| compound | system | theory | remark | common logarithm of the uptake rate on bare Si normalized to that on Si<sub>2</sub>N<sub>2</sub>O at 400 °C | common logarithm of the uptake rate on bare Si normalized to that on Si<sub>2</sub>N<sub>2</sub>O at 500 °C | common logarithm of the uptake rate on bare Si normalized to that on Si<sub>2</sub>N<sub>2</sub>O at 600 °C |
|---|---|---|---|---|---|---|
| bare Si(100), with buckled dimers (p(2×2)) versus amorphous Si2N2O with 1.7 NH2, 3.4 OH and 3.4 NH per nm² | initial uptake of GeH4 with no inhibitor, 10 Pa precursor partial pressure | transition-state theory on HSE06-D3(BJ)//r2SCAN+rVV10 (no better than guessing on published processes) | r2SCAN+rVV10 missed its lab check on sticking probabilities; first steps on ideal surfaces, not a film's selectivity; one patch of a glass that a learned potential made; the slab has a lower form; this approach missed its lab check on selectivity; uptake on bare Si may be too low | 11.8 | 10.4 | 8.9 |